First-principles data

We ran HSE06 on a neutral vacant H site in a sheet of ZrV2O6H2 (supercell of 33 atoms) (remark: doubtful) and found that its ionization potential is 7.59 eV. When the (11-20) surface of hexagonal gallium(III) phosphide (thickness t = 11.5 Å) is calculated with RPBE+D3, the ionization potential is 5.35 eV. As measured, GaP (F-43m) has an ionisation energy of 6 eV (approximate). When a Co dopant on a Cr site in a sheet of Cr2F3Cl3 (with 25% cobalt) is calculated with PBE+U (remark: doubtful), the ionization potential is 7.48 eV. We ran optB88-vdW on the (11-20) surface of GaBP2 [P3m1] (7.0 Å film) and found that its ionization potential is 5.21 eV. We ran PBE on the (10-11) surface of TiO2 [P3221] (7.8 Å film) and found that its ionization potential is 7.87 eV. Experimentally, TiO2 (phase not stated) has an ionisation energy of 7.3 eV. We ran HSE06@PBE on the (010) surface of ordered Sn0.5Ge0.5S0.5Te0.5 [Cm] (thickness t = 6.3 Å) and found that its ionization potential is 4.89 eV. When the (110) surface of rock-salt lead(II) selenide [Fm-3m] (thickness t = 13.2 Å) is calculated with r²SCAN, the ionization potential is 4.78 eV. We ran HSE06@PBE on the (100) surface of tantala [Pmmn] (thickness t = 9.6 Å) and found that its ionization potential is 7.31 eV. When the (110) surface of chalcopyrite ZnGeP2 [I-42d] (5.8 Å film) is calculated with HSE06@PBE, the ionization potential is 5.88 eV. When the (11-20) surface of aluminum oxide [R3m] (thickness t = 6.0 Å) is calculated with HSE06@PBE, the ionization potential is 8.05 eV. We ran HSE06@PBE on the (010) surface of ordered GaP0.4As0.6 [Cm] (thickness t = 5.9 Å) and found that its ionization potential is 5.50 eV. When the (010) surface of m-zirconium dioxide (thickness t = 10.4 Å) is calculated with PBE, the ionization potential is 3.55 eV.